According to vdW-DF2, Sn(NMe2)4 adsorbed on bare TiN(111), ending in Ti (coverage 1.08 per nm², reacted: split into SnC6H16N3 (on Ti), C2H6N (on Ti) and 2 × H (on Ti), 1 Sn-N and 2 C-H bonds opened) has a shortest bond from adsorbate Sn to surface Ti of 2.68 Å.